Computed values

r2SCAN+U run on Cs7V2I7Br4 (#12) finished: cell volume per atom = 48 A^3/atom
r2SCAN run on chalcopyrite LiAlTe2 finished: cell volume per atom = 30 A^3/atom